Computed values

r2SCAN+rVV10//rev-vdW-DF2 gives cyclo[CCCH(O)CHCHCH](ads) → CHCHCHCCCHO(ads) on Mo(110) (remark: not checked against measurements) an energy of reaction with all species adsorbed separately of -0.77 eV.
r2SCAN+rVV10//rev-vdW-DF2 gives the reaction CH3OH* → CH3O* + H* on Rh(211) (remark: not checked against measurements; the slab's lower magnetic state isn't used) an energy of reaction with all species adsorbed separately of -0.60 eV.
RPBE//rev-vdW-DF2 gives the bond scission of adsorbed NH₃ that gives NH₂* and H* on ruthenium (101̄5) (remark: not checked against measurements) an energy of reaction with all species adsorbed separately of -0.51 eV.
optB88-vdW//rev-vdW-DF2 gives the decomposition of adsorbed SiIN(C(CH₃)(NCH(CH₃)₂))(CH(CH₃)₂) to adsorbed SiN(C(CH₃)(NCH(CH₃)₂))(CH(CH₃)₂) and an adsorbed iodine atom on the silicon-terminated (111) surface of NiSi₂ (remark: not checked against measurements) an energy of reaction with all species adsorbed separately of -0.20 eV.
optB88-vdW//rev-vdW-DF2 predicts that the reaction CHOH* → COH* + H* on Ni/Si-terminated NiSi(010) (axes b < a < c) (remark: not checked against measurements) has an energy of reaction with all species adsorbed separately of 0.32 eV.
optB88-vdW//r2SCAN+rVV10 predicts that the reaction MoCl5 → MoCl4* + Cl* at a full inhibitor layer of butanethiol (bound by BuSH + OH* → C4H9S* + H2O; 2.7 per nm²), less one molecule per cell, on amorphous TiO2 with 4.1 OH per nm² (1.46 nm² cell) (remark: not checked against measurements; one patch of a glass that a learned potential made) has a ΔEr for forming the adsorbed products from the non-interacting reactants of -1.45 eV.
rev-vdW-DF2 predicts that CHNH* → CNH* + H* on the Si-terminated NbSi₂(101̄2) surface (remark: not checked against measurements) has an energy of reaction with all species adsorbed separately of -0.16 eV.
HSE06-D3(BJ)//r2SCAN+rVV10 with a CCSD(T) cluster correction gives the reaction H(g) + H* → H2(g) (abstraction by a radical) at a surface Ge atom next to Si on H-covered Si(001)-2×1 (surface supercell of 2.36 nm²) (remark: not checked against measurements) an overall reaction energy, from separated reactants to separated products of -1.40 eV, an energy change from separated reactants to products still adsorbed on the surface of -1.44 eV and a desorption energy of the gas-phase product of 0.03 eV.
r2SCAN+rVV10//rev-vdW-DF2 predicts that the reaction Ta(CH2)(CH3)* → Ta(CH3)* + CH2* on Si-terminated TaSi2(10-12) (remark: this method puts whole depositions too far uphill; the surface itself rearranges) has an energy of reaction with all species adsorbed separately of 0.14 eV.
optB88-vdW//rev-vdW-DF2 predicts that the formation of CH₃NCH* and an adsorbed hydrogen atom from CH₃NCH₂* on silicon-terminated C49-type TiSi₂(021) (Miller indices for a < c < b) (remark: not checked against measurements) has an energy of reaction with all species adsorbed separately of -0.13 eV.
r2SCAN+rVV10 predicts that the reaction H2 → H* + H* on clean Cu(100) (supercell area of 1.01 nm²) (remark: not checked against measurements) has a ΔEr for forming the adsorbed products from the non-interacting reactants of -0.64 eV.
optB88-vdW//rev-vdW-DF2 gives the decomposition Si₂H₆* → SiH₃SiH₂* + H* over Si-terminated IrSi(011), indexed with b < a < c (remark: not checked against measurements; an adsorbate has partly split) an energy of reaction with all species adsorbed separately of -1.78 eV.
rev-vdW-DF2 gives AlH(CH₃)₂* → Al(CH₃)₂* + H* on the Al-terminated Al₃Ta(110) surface (remark: this method puts whole depositions too far uphill) an energy of reaction with all species adsorbed separately of 0.65 eV.
RPBE//rev-vdW-DF2 gives the elementary step Ir(CH₂CHCH₂)(CO)₃* + * → Ir(CO)₃* + CH₂CHCH₂* on Ir(211) (remark: this method puts whole depositions too far uphill) an energy of reaction with all species adsorbed separately of -2.78 eV.
optB88-vdW//rev-vdW-DF2 predicts that the decomposition CH₃C(O)CHCCH₂* → CH₃CCHCCH₂* + O* over Si-terminated PtSi(011), indexed with b < a < c (remark: not checked against measurements; the surface itself rearranges) has an energy of reaction with all species adsorbed separately of -0.20 eV.
HSE06-D3(BJ)//r2SCAN+rVV10 gives the reaction N-H* + SiH4 → N-SiH3* + H2 on a-Si₂N₂O surface with 1.7 NH₂ nm⁻², 3.4 OH nm⁻² and 3.4 NH nm⁻² (supercell area of 1.18 nm²) (remark: not checked against measurements; its edge-sharing tetrahedra may be unusually reactive; one patch of a glass that a learned potential made; the slab has a lower form) a ΔEr for forming the adsorbed products from the non-interacting reactants of -0.53 eV, an energy of the separated products relative to the separated reactants of -0.45 eV and an E_des of the gaseous product of 0.08 eV.
rev-vdW-DF2//r2SCAN+rVV10 gives the reaction Ru(dmbd)(CO)3 → C9H9O3Ru* + H* (by C-H scission; Ru(dmbd)(CO)3 = tricarbonyl(2,3-dimethylbutadiene)ruthenium) on bare W(110) (1.13 nm² cell) (remark: not checked against measurements) a ΔEr for forming the adsorbed products from the non-interacting reactants of -4.99 eV.
ωB97M-V//r2SCAN+rVV10 gives the reaction PCl3 → PCl2* + Cl* on amorphous Al2O3 with 7.2 OH per nm² (1.11 nm² cell) (remark: not checked against measurements; one patch of a glass that a learned potential made; other bonds change too; the slab has a lower form) an energy of the adsorbed products relative to the separated reactants, with surface annealing of -1.03 eV.
r2SCAN+rVV10//rev-vdW-DF2 predicts that AlHCl(a) → AlH(a) + Cl(a) on Al₃Sc(111)-Al/Sc (remark: this method puts whole depositions too far uphill) has an energy of reaction with all species adsorbed separately of 0.01 eV.
rev-vdW-DF2//r2SCAN+rVV10 predicts that the reaction O-H* + SiH3Cl → O-SiH3* + HCl on amorphous SiO₂ with 4.1×10¹⁴ OH/cm² (supercell area of 1.45 nm²) (remark: not checked against measurements; one patch of a glass that a learned potential made; the reference surface relaxed to a lower form; the slab has a lower form) has a ΔEr for forming the adsorbed products from the non-interacting reactants of -0.44 eV, an energy of the separated products relative to the separated reactants of -0.05 eV and an E_des of the gaseous product of 0.39 eV.
r2SCAN+rVV10 predicts that the reaction MoO2Cl2 → MoO2Cl* + Cl* at a full inhibitor layer of butanal (bound by butanal → C4H7O* + ½ H2; 5.6 per nm²) on TiN (100), bare (supercell area of 1.78 nm²) (remark: not checked against measurements) has a ΔEr for forming the adsorbed products from the non-interacting reactants of -1.00 eV.
r2SCAN+rVV10 predicts that the etch step XeF2(g) → F (on 3 Nb) + XeF (on 3 Nb) (XeF2 breaking its Xe-F bond) on clean Nb(110) (cell area 1.23 nm²) (remark: not checked against measurements) has an E(product) − E(separated reactants) of -4.80 eV.
r2SCAN+rVV10 gives the reaction Si-F + H2O → Si-OH + HF of one molecule with one Si-F bond in F-doped silicon oxide (SiOF) with 7 at.% F (amorphous Si₃₆F₈O₆₈ model) (at one 1.58 Å Si–F bond selected for a low product energy, attacked Si coordinated by 1 F and 3 O, leaving F by 1 Si) (remark: this method missed its lab check on reaction energies; the glass is a bond-switching model) a reaction energy (relative to the gas-phase molecule and pristine glass, by-product in the gas phase, negative if exothermic) of 0.25 eV.
rev-vdW-DF2//r2SCAN+rVV10 gives the reaction O-H* + HfCp(NMe2)3 → O-Hf(C5H5)(NMe2)2* + HNMe2 (HfCp(NMe2)3 = (cyclopentadienyl)tris(dimethylamido)hafnium) at a full inhibitor layer of methanesulfonic acid (bound by MeSO3H + OH* → CH3SO3* + H2O; 4.2 per nm²) on amorphous HfO₂ with 6.7×10¹⁴ OH/cm² (supercell area of 1.19 nm²) (remark: not checked against measurements; a product has no bond to the surface, and might desorb; a surface atom is drawn up, over an unknown barrier; one patch of a glass that a learned potential made) a ΔEr for forming the adsorbed products from the non-interacting reactants of 0.59 eV and an energy of the separated products relative to the separated reactants of 0.45 eV.